First-principles data

am-SiO2 with a surface OH concentration of 4.1 per nm², C atom (in a molecule with no bond to the surface; bonded to 3 H and C; 2.9 Å above the adsorbate-free surface's top heavy atom) of intact adsorbed (3-aminopropyl)triethoxysilane, adsorbate coverage of 0.69 per nm² by PBEsol ΔSCF on r2SCAN+rVV10 geometries (remark: its lab check passed, but had no case like this; one small patch, and a learned potential made the glass; the surface is metastable, as it has a lower form) -> C 1s core-electron binding energy (CEBE) from the adsorbate-free substrate's vacuum level on a scale anchored to one measured line 291.14 eV
0.25 ML O(hcp)/Ru(0001)-(2×2), C atom (bonded to 2 H, C and S) of intact adsorbed BuSH, adsorbate coverage of 0.99 per nm² by RPBE ΔSCF on r2SCAN+rVV10 geometries (remark: its lab check passed, but had no case like this) -> carbon 1s electron binding energy below the Fermi level after calibration against a single experimental peak 284.89 eV
adsorbate-free Mo (110) facet, C atom (in C6H5S; bonded to 2 C and S, and to Mo of the surface) of reacted PhSH (split into C6H5S (on Mo) and H (on Mo)), adsorbate coverage of 0.89 per nm² by r2SCAN ΔSCF on r2SCAN+rVV10 geometries (remark: its lab check passed, but had no case like this; other products may be lower) -> carbon 1s electron binding energy below the Fermi level after calibration against a single experimental peak 284.50 eV
aminated m-HfO2(001) with 3.8 bridging NH2/nm² and 3.8 bridging OH/nm², C atom (in C3H9Si; bonded to 3 H and Si; one of 3 alike) of reacted SiMe3Cl (split into C3H9Si (on N) and Cl (on Hf)), adsorbate coverage of 0.95 per nm² by HSE06 ΔSCF on r2SCAN+rVV10 geometries (remark: its lab check passed, but had no case like this; the surface is metastable, as it has a lower form; other products may be lower) -> C 1s core-electron binding energy (CEBE) from the adsorbate-free substrate's vacuum level on a scale anchored to one measured line 289.11 eV
bare Si(100), with buckled dimers (p(2×2)), C atom (in C2H6N; bonded to 3 H and N; one of 2 alike) of reacted SiH(NMe2)3 (split into C4H13N2Si (on Si) and C2H6N (on Si)), coverage 0.85 per nm² by r2SCAN ΔSCF on r2SCAN+rVV10 geometries (remark: its lab check passed, but had no case like this; other products may be lower) -> C 1s core-electron binding energy (CEBE) from the adsorbate-free substrate's vacuum level on a scale anchored to one measured line 290.70 eV